| compound | space group | case | functional | calculated band gap [eV] | lab value |
|---|---|---|---|---|---|
| Tl3OI | Pnma | - | HSE06 | 1.49 | - |
| KTlS2 | I4/mcm | - | an optimally tuned hybrid with spin-orbit coupling | 2.85 | - |
| potassium tetrafluoropalladate(II) | P4/mmm | - | HSE06 | 3.53 | - |
| Fe2RhIrAl | I4mm | - | r2SCAN | 0.00 | - |
| NiZrWO6 | P312 | - | r2SCAN+U | 3.11 | - |
| LiAuI4 | P21/c | - | HSE06+D3 | 1.11 | - |
| K2LiLuF6 | Fm-3m | - | r2SCAN0 | 10.27 | - |
| Na5AuSb2 | R-3m | - | HSE06 | 0.68 | - |
| BaHf(BO3)2 | R-3c | - | HSE06 | 6.59 | - |
| Ag6Al2Si2O9 | P-1 | - | TASK | 1.58 | - |
| Ni8Sn | I4/mmm | - | r2SCAN | 0.00 | - |
| Li2ZrS3 | C2/c | start: r²SCAN | GW (G0W0@r2SCAN) | 2.39 | - |
| BaYb3O4 | Pm-3m | - | HSE06 | 1.23 | - |
| K3As7 | R3m | - | HSE06 | 1.60 | - |
| nickel dioxide | Pnnm | - | r2SCAN+U | 0.00 | - |
| monoclinic zinc molybdate | - | - | HSE06 | 3.56 | band gap 3.22 eV (wolframite) |
| Sr2CaBN3 | P4/mmm | - | HSE06 | 1.70 | - |
| MnFeSe2 | Pccm | - | HSE06 | 2.12 | - |
| Ca2ThI6 | P3m1 | - | r2SCAN+rVV10 | 0.00 | - |
| TlIn2AlF6 | I4/mmm | - | HSE06 | 2.50 | - |
| K3TaSe4 | I-43m | - | HSE06 | 2.87 | - |
| Fr2TiF6 | Fm-3m | - | HSE06 | 7.39 | - |
| HgCdAl4O8 | F-43m | - | HSE06 | 3.51 | - |
| Na2GeIrO6 | P21/c | - | r2SCAN | 0.50 | - |